First-principles data

compound, system, theory, remark, initial-state ΔBE(Ga 1s) vs. the Ga mean in the defect-free film [eV], "Ga 1s binding energy shift without final-state effects, relative to the same atom in the absence of the defect [eV]"
amorphous In-Ga-Zn oxide (In:Ga:Zn = 3:2:1), "Ga atom (bonded to 4 O; 3.70 Å from the defect) at an O vacancy (charge +2; the missing O was bonded to 1 In, 1 Ga and 2 Zn; nearest metals In at 2.2 Å, Zn at 2.3 Å, Ga at 2.5 Å, Zn at 2.6 Å and In at 3.6 Å)", r2SCAN meta-GGA, "not checked against measurements; a learned potential made the glass; includes a lasting rearrangement of the glass; without the cell's charged background, about 0.2 eV higher per unit of positive charge; with the core hole its sign may differ", 0.37, -0.08
non-crystalline In-Ga oxide of metal composition In:Ga = 1:2, "Ga atom (bonded to 4 O; 2.84 Å from the defect) at an O vacancy (charge +2; the missing O was bonded to 1 In and 2 Ga; nearest metals Ga at 2.1 Å, Ga at 2.4 Å, Ga at 2.8 Å, In at 3.2 Å and Ga at 3.4 Å)", r2SCAN meta-GGA, "not checked against measurements; a learned potential made the glass; includes a lasting rearrangement of the glass; without the cell's charged background, about 0.2 eV higher per unit of positive charge; with the core hole its sign may differ", 0.13, 0.26